{"formula": "CH2OH* on Ru(10-15) bearing 1.2 pre-adsorbed 1,3-cyclohexadiene (chd) molecules per nm²", "case": "1.69 nm² cell, chd: 1,3-cyclohexadiene", "xc": "rev-vdW-DF2", "remark": "this method missed its lab check on clean surfaces; the clean surface's cell may differ in width", "adsorption energy relative to that on the clean surface (positive = destabilized) [eV]": 0.34}
{"formula": "N2H4 adsorbed on Rh(111) precovered with 2.5 Me-amd per nm²", "case": "1.57 nm² cell, Me-amd: N,N'-dimethylacetamidinate", "xc": "r2SCAN+rVV10//rev-vdW-DF2", "remark": "the same calculation in rev-vdW-DF2 missed its lab check on clean surfaces; the slab's lower magnetic state isn't used; the clean surface's cell may differ in width", "adsorption energy relative to that on the clean surface (positive = destabilized) [eV]": 0.28}